Computed values

| formula | symmetry | case | theory | result |
|---|---|---|---|---|
| tetragonal TiZrCN | P4mm | vanadium on the Zr site (next to 5 C and 1 N), 25% V | revTPSS | density of states within about 0.4 eV of the Fermi level 0.324 states/eV per atom |
| full-Heusler FeCo2In(110) slab | - | 8.3 Å film | PBE | work function 4.36 eV |